(1 0 1) Zr<sub>4</sub>AuGa surface (space group #124), 4.2-Å-thick slab by PET-OMat-S (machine-learned potential) → surface energy γ 1.49 J m-2
Co<sub>6</sub>Hf<sub>2</sub>ZrSi<sub>6</sub> (space group #12), Fe-on-Co substitution (Fe<sub>Co</sub>) (site 2 of 2), 1 out of 12 by DFT (PBEsol) → near-Fermi-level density of states (DOS, window half-width ≈ 0.4 eV) 0.554 states/eV per atom
In<sub>4</sub>AlPSb<sub>4</sub> (space group #160), neutral vacant Sb site (Va<sub>Sb</sub>) (site 3 of 4), 30-atom supercell, referenced to the pure elements by hybrid DFT (HSE06) (remark: doubtful: it includes the strain energy of another functional's geometry) → defect formation energy 2.49 eV
(1 1 0) TiRh<sub>5</sub>Ga<sub>4</sub> surface (space group #123), 8.3-Å-thick slab by HISS → near-Fermi-level density of states (DOS, window half-width ≈ 0.2 eV) 0.299 states/eV per atom
CaV<sub>2</sub>O<sub>6</sub> (space group #12), Te-on-vanadium substitution (Te<sub>V</sub>), with 25% tellurium by DFT (PBEsol) → calculated widest DOS gap near the Fermi level E<sub>F</sub> 1.813 eV, calculated energy of the lowest unoccupied state relative to the highest occupied state 0.164 eV
Ga<sub>5</sub>Al<sub>2</sub>Sb<sub>7</sub> (space group #1), neutral antisite Sb on the Ga sublattice (Sb<sub>Ga</sub>) (site 2 of 3), 28-atom supercell, referenced to the pure elements by hybrid DFT (HSE06) (remark: doubtful: it includes the strain energy of another functional's geometry) → defect formation energy 2.33 eV
Cd<sub>2</sub>Zn<sub>4</sub>STe<sub>2</sub>Se<sub>3</sub> (space group #8) by DFT (PBEsol) → directionally averaged hole effective mass (harmonic mean) 0.191 m_e, mixing energy relative to Cd<sub>2</sub>Zn<sub>4</sub>STe<sub>5</sub> and Cd<sub>2</sub>Zn<sub>4</sub>SSe<sub>5</sub> in the Cm structure 3.791 meV per atom
Fe<sub>4</sub>Ir<sub>2</sub>GaGe (space group #115), Pb-on-Ga substitution (Pb<sub>Ga</sub>), 1 out of 4 by DFT (PBEsol) (remark: doubtful) → net magnetic moment of the simulation cell (spin only) 39.24 Bohr magnetons
Cd<sub>3</sub>ZnSe<sub>2</sub>Te<sub>2</sub> (space group #38), neutral vacant Se site (Va<sub>Se</sub>) (next to 2 Cd and 2 Zn), simulation box of 32 atoms by DD-r2SCANH → calculated widest DOS gap near the Fermi level E<sub>F</sub> 1.977 eV, calculated energy of the lowest unoccupied state relative to the highest occupied state 1.977 eV
antifluorite Mg<sub>2</sub>C, Co-on-Mg substitution (Co<sub>Mg</sub>), 1 out of 32 by PBEsol+SOC → net magnetic moment of the simulation cell (spin only) 2.998 Bohr magnetons, largest atomic spin magnetic moment 1.936 Bohr magnetons, max. abs. orbital moment on a single atom 0.156 Bohr magnetons
Ti<sub>5</sub>V<sub>3</sub>C<sub>4</sub> (space group #8), neutral vacant vanadium site (Va<sub>V</sub>) (site 2 of 3), simulation box of 36 atoms by DFT (PBEsol) → near-Fermi-level density of states (DOS, window half-width ≈ 0.4 eV) 0.741 states/eV per atom
ScPt<sub>4</sub>Al<sub>3</sub> (space group #166) by DFT (r2SCAN) → near-Fermi-level density of states (DOS, window half-width ≈ 0.4 eV) 0.292 states/eV per atom
SnGeBi<sub>4</sub>Te<sub>8</sub> (space group #8), ultrathin sheet, number of layers: 1 by rev-vdW-DF2 (remark: doubtful: the gap is so narrow that the bands may be inverted) → CBM effective mass 0.09 m_e
geikielite (MgTiO3) (space group R-3) by DD-RSH-CAM → calculated widest DOS gap near the Fermi level E<sub>F</sub> 6.889 eV, calculated energy of the lowest unoccupied state relative to the highest occupied state 6.889 eV; vs experimental value: band gap 3.7 eV (geikielite)
Hf3NbMo2N6 (space group R3), Ta substituting for Nb, 1 in 4 by v2-sregTM → near-Fermi-level density of states (DOS, window half-width ≈ 0.4 eV) 0.278 states/eV per atom
NbW2S3Se3 (space group P3m1), neutral S vacancy (site 3 of 3), 36-atom cell by MS-B86bl (remark: doubtful: the cells may differ in a second way, such as a distortion that only some of them made, so their differences needn't come from the stated change) → near-Fermi-level density of states (DOS, window half-width ≈ 0.4 eV) 0.284 states/eV per atom
Ag<sub>4</sub>Al<sub>5</sub> (space group #139) by PET-OMat-S (machine-learned potential) → atomic volume 16.9 Å³ per atom
TiSi<sub>4</sub>C<sub>5</sub> (space group #82), neutral antisite Si on the C sublattice (Si<sub>C</sub>) (next to 3 Si and 1 Ti), 40-atom supercell, referenced to the pure elements by DFT (PBEsol) → defect formation energy 2.93 eV
Mg<sub>6</sub>La<sub>2</sub>Si<sub>3</sub> (space group #157), Hf-on-La substitution (Hf<sub>La</sub>), 1 out of 12 by hybrid DFT (HSE06) → near-Fermi-level density of states (DOS, window half-width ≈ 0.4 eV) 0.176 states/eV per atom
(11-20) LiBaAlF<sub>6</sub> surface (space group #149), 10.3-Å-thick slab by vdW-DF-C09 → ionization potential 7.74 eV
Fe<sub>2</sub>Co<sub>2</sub>Ge, thin (0001)-oriented layer, with a thickness of about 12 Å, orientation given in the ordered crystal's own axes by DFT (LDA) → near-Fermi-level density of states (DOS, window half-width ≈ 0.2 eV) 0.735 states/eV per atom, spin polarisation in the vicinity of the Fermi level -25.90 %, largest atomic spin magnetic moment 2.777 Bohr magnetons
(0 1 0) Y<sub>2</sub>Au surface (space group #62), 14.7-Å-thick slab by hybrid DFT (HSE06) (remark: doubtful: it includes the strain energy of another functional's geometry) → surface energy γ 1.19 J m-2
In2AlAsSb2 (space group Pm), neutral In vacancy (site 2 of 4), 24-atom cell, from the pure elements by PET-MAD-S 1.6 (machine-learned potential) → defect formation energy 2.61 eV
Ga2Al3As4Sb (space group Imm2) by PET-MAD-S 1.6 (machine-learned potential) → Θ<sub>D</sub> (elastic) 334.1 K
TaMoS2Te2 (space group P3m1) by rVV10 → lattice parameter along the a axis 3.471 Å, lattice constant c 26.64 Å
cubic inverse perovskite Ba<sub>3</sub>SnN, Ga-on-Sn substitution (Ga<sub>Sn</sub>), 1 out of 8 by DFT (r2SCAN) → lattice parameter along the a axis 5.534 Å, average distance from the dopant site to its 12 nearest neighbors 3.975 Å, atomic volume change ΔΩ/Ω<sub>0</sub> 0.030 %
YB<sub>6</sub> (space group #221), C-on-B substitution (C<sub>B</sub>), 1 out of 24 by hybrid DFT (HSE06) → substitution energy 1.49 eV
In<sub>2</sub>Al<sub>3</sub>As<sub>4</sub>Sb (space group #119), neutral antisite Al on the As sublattice (Al<sub>As</sub>) (site 1 of 2), simulation box of 30 atoms by r2SCAN+D3(BJ)-ATM (remark: doubtful: the moment doesn't fit the electron count, so bands are partly filled on this k-mesh) → net magnetic moment of the simulation cell (spin only) 0.696 Bohr magnetons, largest atomic spin magnetic moment 0.089 Bohr magnetons
SrLa7 (space group Immm), (100) surface, 9.2 Å film by HISS → calculated band gap 0.00 eV
Zr<sub>3</sub>Mn<sub>3</sub>Ir<sub>3</sub>SiGe<sub>2</sub> (space group #44) by DD-PBE0 → calculated band gap 0.76 eV
Ca<sub>6</sub>Ir<sub>6</sub>AlGa<sub>2</sub> (space group #71) by vdW-DF-C09 → calculated band gap 0.00 eV
pyrite-type PdN<sub>2</sub>, Co-on-Pd substitution (Co<sub>Pd</sub>), 1 out of 16 by N12 (remark: doubtful) → substitution energy 0.11 eV